Calculated properties

compound & symmetry & case & functional & remark & result \\
\hline
WN & Pm-3m & point defect Ga_N & optB86b-vdW on r²SCAN geometries & not checked against measurements & heat of solution of gallium (references: bulk Ga, N2) 3.72 eV \\
diffusion of the Ru self-interstitial along the coincidence interface of RuAl(110) with Ti-terminated TiN(111) & - & matched at 13:21 surface cells, rotated by 11.3°, TiN strained by 1.7% and -1.2% & RPBE & the same calculation in r2SCAN missed its lab check; an idealized interface & Em along [001] 1.07 eV; Em along [1-10] 1.07 eV; excess migration barrier over bulk for the easiest direction 1.01 eV; migration barrier in the easiest direction minus the bulk's, plus the segregation energy -0.75 eV \\
antipolar orthorhombic (Pbca) Hf0.5Zr0.5O2 & - & clamped to the polar phase's (011) plane at -1% biaxial strain, in its own lowest orientation, one quasi-random Hf16Zr16O64 cell & r²SCAN & not checked against measurements & min(apc, bpc, cpc) 5.026 Å; intermediate pseudo-cubic cell parameter 5.075 Å; largest pseudocubic lattice parameter 5.214 Å \\
the aqueous cleavage of the Si-Si bond of Si(OH)2-Si on an edge of a ten-atom cage cut from silicon and capped with H, as on a (100) face (a cluster model of silicon) by NH2O⁻ & - & 3 further explicit waters, etchant at 1 mol/L, associative path & LC-ωPBE-D3(BJ)/SMD//B3LYP-D4 & this method missed its lab check; in ωB97M-V/SMD it lies below a neighboring minimum, so is no barrier from that side & ΔG_TS2 (Si-Si breaking, T = 25 °C, relative to the free reactants) 4.2 kJ mol⁻¹ \\
an O vacancy with added Cl near the interface of amorphous HfO2 on amorphous SiO2 & - & 2.7 Å into the amorphous HfO2 from interface 1 & TASK & one site in one model; shallow levels aren't counted & stable defect charge at EF − EV = 0, with EV that of a-HfO2 1 e; stable charge state at the CBM of amorphous HfO2 -3 e \\
heavily doped ZnTe (F-43m) with 3.12% substitution of Te by As ([As] = 5.6×10²⁰ cm⁻³) & - & periodic array of neutral dopants, at the undoped r2SCAN+rVV10 lattice, no spin-orbit coupling & TASK on r²SCAN geometries & the same calculation in HSE06 missed its lab check & ΔEBM (pristine host, rigid-band model, equal hole density) 0.281 eV; rigid-band optical mass of the undoped host at the same hole density 0.518 m_e; ħω_p (unscreened, undoped host in the RBA, equal hole density) 1.22 eV \\
pristine tantalum (110) substrate & - & surface Ta atom (bonded to 10 Ta, and to 2 O of the adsorbate; 0.1 Å above the adsorbate-free surface's top heavy atom; one of 2 alike) beside reacted O3 (split into 3 × O (on Ta)), coverage 0.81 per nm² & r²SCAN on r²SCAN+rVV10 geometries & other products may be lower & ground-state Bader charge of Ta 0.73 e; Bader atomic charge q(Ta) in the core-hole final state, hole charge counted 0.04 e \\
TaC & Fm-3m & point defect Br_i, Br takes a site of C and pushes that atom out, under 1 bar of Br2, if no compound forms & RPBE on rescaled r²SCAN geometries & not checked against measurements; the small cell strains the interstitial, raising its energy & common logarithm of the equilibrium Br-to-host atom ratio in solid solution at 100 °C -148.7; common logarithm of the equilibrium Br-to-host atom ratio in solid solution at 400 °C -84.4; common logarithm of the equilibrium Br-to-host atom ratio in solid solution at 800 °C -54.5 \\